DFT results

1. potassium silver tantalum sulfide K₂AgTaS₄ (#70), (010) face, 6.8 Å thin film: DFT-LDA (remark: doubtful: it includes the strain energy of another functional's geometry) surface energy σ 0.2 J m⁻²
2. tin monophosphide(112̄0) surface (#164), 6.2 Å thin film: DFT (PBE) surface energy σ 0.4 J m⁻²
3. GeSiO4 (Pmn21), (100) surface, 8.4 Å film: PBE+D3(BJ) (remark: doubtful: it includes the strain energy of another functional's geometry) surface energy σ 2.4 J m⁻²
4. anatase IrO2 (I41/amd), (110) surface, 5.5 Å film: r2SCAN+D3(BJ) surface energy σ 1.9 J m⁻²
5. perovskite MgGeO3 (Pnma), (001) surface, 7.4 Å film: MACE-MPA-0 (machine-learned potential) surface energy σ 1.2 J m⁻²
6. aluminum(111) surface (#225), 7.0 Å thin film: WC (remark: doubtful: it includes the strain energy of another functional's geometry) surface energy σ 0.9 J m⁻² [experimental value: Al (Fm-3m): mean surface energy 0.98 J/m²]
7. Ga₃P₂As(112̄0) surface (#156), 5.8 Å thin film: WC surface energy σ 0.8 J m⁻²
8. aluminum thiophosphate(100) surface (#82), 8.3 Å thin film: MACE-MPA-0 (machine-learned potential) surface energy σ 0.3 J m⁻²